| compound | system | functional | remark | result |
|---|---|---|---|---|
| titanium in place of an tungsten atom in amorphous Ta$_{40}$W$_{35}$Si$_{25}$ | averaged over sites | PBEsol on r²SCAN geometries | not checked against measurements; a learned potential made the glass; only 1 site gave a value; sites were chosen for an easy hop of the host's atom | energy gained on bringing a W vacancy from far away to a neighbouring site -0.12 eV; jump barrier into an adjacent tungsten vacancy 2.05 eV; difference in vacancy-mediated diffusion activation energy from W self-diffusion, taken as barrier difference less vacancy binding energy -0.56 eV |
| tin in place of an tungsten atom in amorphous WSi$_{2}$ | averaged over sites | DFT-r2SCAN | not checked against measurements; a learned potential made the glass; some hops differ from the host atom's; only 2 sites gave a value; sites were chosen for an easy hop of the host's atom | energy gained on bringing a W vacancy from far away to a neighbouring site 0.70 eV; difference in vacancy-mediated diffusion activation energy from W self-diffusion, taken as barrier difference less vacancy binding energy -1.87 eV |
| sodium in place of an tungsten atom in amorphous W$_{50}$Si$_{20}$N$_{30}$ | averaged over sites | DFT-r2SCAN | not checked against measurements; a learned potential made the glass; some hops differ from the host atom's; only 2 sites gave a value; sites were chosen for an easy hop of the host's atom | energy gained on bringing a W vacancy from far away to a neighbouring site 0.51 eV |